DFT results

r2SCAN+rVV10 predicts that wurtzite GaN with Zn on 8.33% of the cation sites and O on 8.33% of the anion sites (stress-free, one quasi-random Ga44Zn4N44O4 cell) (remark: not checked against measurements) has a static relative permittivity ε_r normal to c at constant strain of 9.64 and an ε_∥(0) for E ∥ c at fixed strain of 10.67.
HSE06 hybrid DFT predicts that AlN (wurtzite), B content 25% of cation sites (zero stress, one Al₃₆B₁₂N₄₈ special quasirandom structure (SQS)) has a static relative permittivity ε_r normal to c at constant strain of 8.54 and an ε_∥(0) for E ∥ c at fixed strain of 10.96.
r2SCAN+rVV10 predicts that wurtzite Al0.75Sc0.25N with La on 16.7% of the cation sites ((0001) film at -3% biaxial strain, one quasi-random Al28Sc12La8N48 cell) (remark: not checked against measurements) has a static relative permittivity ε_r normal to c at constant strain of 13.04 and an ε_∥(0) for E ∥ c at fixed strain of 15.19.
GGA-PBEsol predicts that wurtzite AlN with substitutional Zn on 6.25% of cations, charge-compensated by N vacancies on 2.08% of the N sublattice (zero stress, one Al₄₅Zn₃N₄₇ special quasirandom structure (SQS)) has a static relative permittivity ε_r normal to c at constant strain of 8.48 and an ε_∥(0) for E ∥ c at fixed strain of 10.29.